{"formula": "CoNiZrTiO6", "sg": "R3, No. 146", "xc": "CHGNet 0.3.0 (machine-learned potential)", "atomic volume [Å^3/atom]": 11.1}